Computed values

Task: estimate the vdW-DF3-opt2 result for SnNa2Br6 [P-31m, No. 162].
Answer: density 3.85 g/cm³ and energy above competing phases 10 meV/atom

Q: What does r2SCAN+D4 give for ThCdBr6 [P-31c, No. 163]?
A: The density is 4.92 g/cm³.

Q: What does DFT-r2SCAN give for YbAu [Pm-3m]?
A: The density is 13.60 g/cm³, the energy above competing phases is 22 meV/atom, the cohesive energy is 3.65 eV/atom and the states at Fermi level is 0.98 per eV per atom.

Q: What does r2SCAN+U give for BiMnO5P [P2_1/c, No. 14]?
A: The density is 5.77 g/cm³ and the energy above competing phases is -11 meV/atom.